{"compound": "Sc5Y2N7", "space_group": "Immm", "system": "+3% shear strain between [010] and [001]", "method": "MACE-MPA-0 (machine-learned potential)", "energy relative to the unstrained structure [meV atom⁻¹]": 5.203, "shear stress component [GPa]": 4.457}
{"compound": "ZrAlYO5", "space_group": "Amm2", "system": "at 6 GPa", "method": "r²SCAN", "electron effective mass m* [m_e]": 0.70}
{"compound": "PdCuSn2", "space_group": "P-3m1", "method": "GGA-PBE", "DOS near EF (about ±0.4 eV) [states/eV per atom]": 0.371}
{"compound": "Fe3GeS4O", "space_group": "P-6m2", "system": "-1.2% biaxial strain in the (0001) plane", "method": "GGA-PBE", "atomic volume [Å³/atom]": 16.9}
{"compound": "PbYAsI2", "space_group": "P-6m2", "method": "rVV10", "formation energy per atom [eV per atom]": -0.65}
{"compound": "Ba2TeO5", "space_group": "C2/c", "method": "GGA-PBEsol", "remark": "doubtful", "harmonic average of the effective mass of holes over crystal directions [m_e]": 3.133}
{"compound": "ZnSn2S3", "space_group": "P3m1", "method": "HSE", "calculated minimum vertical band gap [eV]": 2.142}
{"compound": "ordered Hf0.5Zr0.5SSe", "system": "2D sheet, -2% biaxial strain in its plane", "method": "GGA-PBE", "calculated band gap Eg [eV]": 0.52}
{"compound": "ZrNbN2", "space_group": "I41/amd", "system": "+3% biaxial strain in the (001) plane, other dimensions held", "method": "WC", "electronic DOS g(EF) [states/eV per atom]": 0.479}
{"compound": "Ru3IrO8", "space_group": "C2/m", "method": "GGA-PBE", "DOS near EF (about ±0.4 eV) [states/eV per atom]": 0.564}
{"compound": "V2O5 (vanadia)", "space_group": "P-1", "method": "GGA-PBE", "remark": "doubtful: it includes the strain energy of another functional's geometry", "formation energy per atom [eV per atom]": -2.26, "measured": "V2O5 (Pmmn): formation enthalpy = -370.6 kcal/mol, or -2.296 eV/atom (298.15 K)"}
{"compound": "8H-ZnS", "space_group": "P63mc", "system": "-1.5% biaxial strain in the (10-10) plane, other dimensions held", "method": "GGA-PBE", "calculated minimum vertical band gap [eV]": 2.145, "measured": "unstrained ZnS (8H, P63mc): band gap = 3.83 eV"}
{"compound": "NaCl-type tin antimonide", "system": "+2.4% biaxial strain in the (001) plane, other dimensions held", "method": "GGA-PBEsol", "mean nearest-neighbour distance [Å]": 3.045, "shortest Sn–X distance (X in the first shell) [Å]": 3.045, "distance from Sn to its farthest first-shell neighbor [Å]": 3.118}
{"compound": "B2NAs", "space_group": "Pm", "system": "+4.5% shear strain between [001] and [010]", "method": "r²SCAN", "calculated band gap Eg [eV]": 0.00}
{"compound": "Sr2ZrRuO6", "space_group": "P4/mmm", "system": "started as P4/mmm", "method": "MACE-MPA-0 (machine-learned potential)", "atomic volume [Å³/atom]": 13.8}
{"compound": "MnV2O6 (manganese(II) metavanadate)", "space_group": "C2/m", "system": "at 16 GPa", "method": "GGA-PBE", "max. atomic spin moment ms [μB]": 3.986}